tetragonal BaAgF4 (I4/mcm) / r2SCAN / ∂Eg/∂p: 4.5 meV/GPa / theoretical ∂Eg/∂(ln V): -0.25 eV / theoretical aV (lowest direct gap): -0.31 eV / d ln M/d ln V: 0.07 / inverse volume compressibility: 54.8 GPa
tetragonal LaAg2BiO2Se2 (P4mm) / r2SCAN / ∂Eg/∂p: 66.9 meV/GPa / theoretical ∂Eg/∂(ln V): -4.92 eV / theoretical aV (lowest direct gap): -4.41 eV / inverse volume compressibility: 73.5 GPa